DFT results

ωB97X-D3(BJ) predicts that the pre-reactive complex for the protonolysis reaction Ti(NH$_2$)F$_3$ + NH$_3$ → Ti(NH$_2$)$_2$F$_2$ + HF in the gas phase (singlet) has an entropy change from the isolated reactants at 298 K and 1 bar of -151.4 J/(mol K) and a q$_{Hirshfeld}$ (first reactant fragment) of -0.27 e.

ωB97X-D3(BJ) gives the pre-reaction complex for the gas-phase abstraction reaction IrH(PF$_3$)$_4$ + CH$_3$ → Ir(PF$_3$)$_4$ + CH$_4$ (doublet) an entropy change from the isolated reactants at 298 K and 1 bar of -95.7 J/(mol K), a q$_{Hirshfeld}$ (first reactant fragment) of 0.00 e and a sum of atomic spin populations over the first reactant of 0.05.

ωB97X-D3(BJ) gives the RhI(PF₃)₂···SiH₂ClI product complex formed by gas-phase ligand exchange between RhCl(PF₃)₂ and SiH₂I₂ (singlet) an entropy change from the isolated reactants at 298 K and 1 bar of -189.0 J/(mol K), a r_Rh–Si (extra reactant–reactant bond) of 2.27 angstrom, a Rh-Si Mayer bond order (extra bond between the reactants) of 0.89, a r_Rh–H (extra reactant–reactant bond) of 1.61 angstrom, a Rh-H Mayer bond order (extra bond between the reactants) of 0.65 and a q$_{Hirshfeld}$ (first reactant fragment) of 0.16 e.

ωB97X-D3(BJ) gives an intermediate in the gas-phase exchange of ligands between Ni(CH$_3$)Cl and Al(CH$_3$)$_3$ to give Ni(CH$_3$)$_2$ and Al(CH$_3$)$_2$Cl (triplet, with both the old and the new bonds) an entropy change from the isolated reactants at 298 K and 1 bar of -185.3 J/(mol K), a r_Ni–Al (extra reactant–reactant bond) of 2.38 angstrom, a Ni-Al Mayer bond order (extra bond between the reactants) of 0.22, a r_Ni–C (extra reactant–reactant bond) of 2.32 angstrom, a Ni-C Mayer bond order (extra bond between the reactants) of 0.35 and a q$_{Hirshfeld}$ (first reactant fragment) of -0.04 e.

ωB97X-D3(BJ) predicts that the reactant complex of the gas-phase ligand exchange Ni(acac)2 + Si2H6 → NiH(acac) + CH3C(O)CHC(CH3)OSiH2SiH3 (triplet; acac: acetylacetonate) (remark: a ground state's spin is unsure) has an entropy change from the isolated reactants at 298 K and 1 bar of -163.9 J/(mol K).

ωB97X-D3(BJ) predicts that the reactant complex (RC) for the ligand-exchange reaction Hf(CH$_3$)Cl$_3$ + Al(CH$_3$)$_3$ → Hf(CH$_3$)$_2$Cl$_2$ + Al(CH$_3$)$_2$Cl in the gas phase (singlet) has an entropy change from the isolated reactants at 298 K and 1 bar of -207.5 J/(mol K), a r_Hf–Al (extra reactant–reactant bond) of 2.63 angstrom, a Hf-Al Mayer bond order (extra bond between the reactants) of 0.28, a r_Hf–C (extra reactant–reactant bond) of 2.54 angstrom, a Hf-C Mayer bond order (extra bond between the reactants) of 0.44 and a r_C–Al (extra reactant–reactant bond) of 2.04 angstrom.

ωB97X-D3(BJ) gives the product complex of the gas-phase silylation Ti(CH3CH(CH3)O)4 + Si2H6 → Ti(CH3CH(CH3)O)3(SiH3) + SiH3OCH(CH3)2 (singlet) an entropy change from the isolated reactants at 298 K and 1 bar of -200.8 J/(mol K), a r_O–Si (extra reactant–reactant bond) of 2.00 angstrom, an O-Si Mayer bond order (extra bond between the reactants) of 0.44 and a q$_{Hirshfeld}$ (first reactant fragment) of 0.18 e.

ωB97X-D3(BJ) gives an intermediate of the gas-phase ligand exchange NiCp(NO) + Al(CH3)3 → Ni(CH3)(NO) + Al(CH3)2Cp (singlet, with both the old and the new bonds) (remark: spin-contaminated) an entropy change from the isolated reactants at 298 K and 1 bar of -153.4 J/(mol K), a r_Ni–Al (extra reactant–reactant bond) of 2.42 angstrom, a Ni-Al Mayer bond order (extra bond between the reactants) of 0.29, a q$_{Hirshfeld}$ (first reactant fragment) of 0.09 e and an absolute net spin population of the first-reactant fragment of 0.01.

ωB97X-D3(BJ) gives the reactant complex of the gas-phase ligand exchange MoHCp(CO)3 + Al(CH3)3 → MoH(CH3)(CO)3 + Al(CH3)2Cp (singlet) an entropy change from the isolated reactants at 298 K and 1 bar of -170.1 J/(mol K), a r_H–Al (extra reactant–reactant bond) of 1.93 angstrom, a H-Al Mayer bond order (extra bond between the reactants) of 0.15 and a q$_{Hirshfeld}$ (first reactant fragment) of 0.24 e.

ωB97X-D3(BJ) predicts that the pre-reactive complex for the protonolysis reaction In(CH$_3$)$_3$ + PH$_3$ → In(CH$_3$)$_2$(PH$_2$) + CH$_4$ in the gas phase (singlet) has an entropy change from the isolated reactants at 298 K and 1 bar of -141.8 J/(mol K) and a q$_{Hirshfeld}$ (first reactant fragment) of -0.22 e.

ωB97X-D3(BJ) gives an intermediate of the gas-phase ligand exchange PtH(MeCp)(CH3)2 + AlH3 → PtH2(MeCp)(CH3) + AlH2(CH3) (singlet, with both the old and the new bonds) an entropy change from the isolated reactants at 298 K and 1 bar of -160.4 J/(mol K), a r_Pt–Al (extra reactant–reactant bond) of 2.48 angstrom, a Pt-Al Mayer bond order (extra bond between the reactants) of 0.46, a r_H–Al (extra reactant–reactant bond) of 1.98 angstrom, a H-Al Mayer bond order (extra bond between the reactants) of 0.15 and a q$_{Hirshfeld}$ (first reactant fragment) of 0.14 e.

ωB97X-D3(BJ) predicts that the reactant complex of the gas-phase ligand exchange TaH2I3 + BH3 → TaH3I2 + BH2I (singlet) has an entropy change from the isolated reactants at 298 K and 1 bar of -158.0 J/(mol K), a r_Ta–B (extra reactant–reactant bond) of 2.20 angstrom, a Ta-B Mayer bond order (extra bond between the reactants) of 0.67, a r_Ta–H (extra reactant–reactant bond) of 1.96 angstrom, a Ta-H Mayer bond order (extra bond between the reactants) of 0.36 and a r_H–B (extra reactant–reactant bond) of 1.25 angstrom.

ωB97X-D3(BJ) predicts that the reactant complex of the gas-phase abstraction Ir(acac)(cod) + CH3 → Ir(cyclo[CH2CH2CHCHCH2CHCHCH])(acac) + CH4 (doublet; acac: acetylacetonate, cod: 1,5-cyclooctadiene) has an entropy change from the isolated reactants at 298 K and 1 bar of -148.3 J/(mol K), a r_Ir–C (extra reactant–reactant bond) of 2.15 angstrom, an Ir-C Mayer bond order (extra bond between the reactants) of 0.91, a q$_{Hirshfeld}$ (first reactant fragment) of 0.15 e and a sum of atomic spin populations over the first reactant of 0.79.

ωB97X-D3(BJ) predicts that the WH(O)₂Cl···GeH₃Cl product complex formed by gas-phase ligand exchange between WO₂Cl₂ and GeH₄ (singlet) has an entropy change from the isolated reactants at 298 K and 1 bar of -127.0 J/(mol K) and a q$_{Hirshfeld}$ (first reactant fragment) of -0.17 e.

ωB97X-D3(BJ) predicts that the reactant complex (RC) for the ligand-exchange reaction Sn(CH$_3$)Cl + Al(CH$_3$)$_3$ → Sn(CH$_3$)$_2$ + Al(CH$_3$)$_2$Cl in the gas phase (singlet) has an entropy change from the isolated reactants at 298 K and 1 bar of -160.6 J/(mol K), a r_Sn–Al (extra reactant–reactant bond) of 2.71 angstrom, a Sn-Al Mayer bond order (extra bond between the reactants) of 0.45 and a q$_{Hirshfeld}$ (first reactant fragment) of 0.04 e.

ωB97X-D3(BJ) gives the reactant complex of the gas-phase protolysis MoCp2Cl2 + HCOOH → Mo(HCOO)Cp2Cl + HCl (singlet) an entropy change from the isolated reactants at 298 K and 1 bar of -165.1 J/(mol K) and a q$_{Hirshfeld}$ (first reactant fragment) of 0.08 e.

ωB97X-D3(BJ) gives the reactant complex of the gas-phase oxidative addition Ru(cod)(CO)2 + SiH2Cl2 → RuH(SiHCl2)(cod)(CO)2 (singlet; cod: 1,5-cyclooctadiene) an entropy change from the isolated reactants at 298 K and 1 bar of -179.2 J/(mol K), a r_Ru–Cl (extra reactant–reactant bond) of 2.61 angstrom, a Ru-Cl Mayer bond order (extra bond between the reactants) of 0.30 and a q$_{Hirshfeld}$ (first reactant fragment) of -0.12 e.

ωB97X-D3(BJ) (ωB97X-V for some structures) gives the reactant complex of the gas-phase ligand exchange Mo(N(CH3)2)4 + Al(CH3)3 → Mo(N(CH3)2)3(CH3) + Al(N(CH3)2)(CH3)2 (singlet) (remark: spin-contaminated) an entropy change from the isolated reactants at 298 K and 1 bar of -220.0 J/(mol K).

ωB97X-D3(BJ) gives the exit-channel complex of the gas-phase WO$_2$Cl$_2$ + In(CH$_3$)$_3$ → WO$_2$(CH$_3$)Cl + In(CH$_3$)$_2$Cl ligand exchange (singlet) an entropy change from the isolated reactants at 298 K and 1 bar of -185.6 J/(mol K), a r_O–In (extra reactant–reactant bond) of 2.24 angstrom, an O-In Mayer bond order (extra bond between the reactants) of 0.29 and a q$_{Hirshfeld}$ (first reactant fragment) of -0.25 e.

ωB97X-D3(BJ) predicts that the product complex of the gas-phase ligand exchange VOCl3 + AlH(CH3)2 → VH(O)Cl2 + Al(CH3)2Cl (singlet) has an entropy change from the isolated reactants at 298 K and 1 bar of -171.3 J/(mol K), a r_O–Al (extra reactant–reactant bond) of 1.90 angstrom, an O-Al Mayer bond order (extra bond between the reactants) of 0.57 and a q$_{Hirshfeld}$ (first reactant fragment) of -0.14 e.

ωB97X-D3(BJ) predicts that the product complex of the gas-phase protolysis Ru(CH2CHCH2)2(cod) + CH3OH → Ru(CH2CHCH2)(CH3O)(cod) + CH3CHCH2 (singlet; cod: 1,5-cyclooctadiene) has an entropy change from the isolated reactants at 298 K and 1 bar of -153.8 J/(mol K) and a q$_{Hirshfeld}$ (first reactant fragment) of 0.29 e.

ωB97X-D3(BJ) gives an intermediate of the gas-phase ligand exchange Ir(acac)(cod) + Al(CH3)3 → Ir(CH3)(cod) + Al(acac)(CH3)2 (singlet, with both the old and the new bonds; acac: acetylacetonate, cod: 1,5-cyclooctadiene) an entropy change from the isolated reactants at 298 K and 1 bar of -200.7 J/(mol K), a r_Ir–Al (extra reactant–reactant bond) of 2.58 angstrom, an Ir-Al Mayer bond order (extra bond between the reactants) of 0.37 and a q$_{Hirshfeld}$ (first reactant fragment) of 0.15 e.

ωB97X-D3(BJ) predicts that the reactant complex of the gas-phase protolysis RhCl3F3 + HCl → RhCl4F2 + HF (quartet) (remark: a ground state's spin is unsure; a species has a lower, rearranged form) has an entropy change from the isolated reactants at 298 K and 1 bar of -134.4 J/(mol K).

ωB97X-D3(BJ) gives the product complex of the gas-phase ligand exchange Ru(Me-amd)2(CO)2 + SiH2I2 → Ru(Me-amd)I(CO)2 + SiH2IN(C(CH3)(NCH3))(CH3) (singlet; Me-amd: N,N'-dimethylacetamidinate) an entropy change from the isolated reactants at 298 K and 1 bar of -191.0 J/(mol K), a r_Ru–I (extra reactant–reactant bond) of 2.77 angstrom, a Ru-I Mayer bond order (extra bond between the reactants) of 0.53 and a q$_{Hirshfeld}$ (first reactant fragment) of 0.23 e.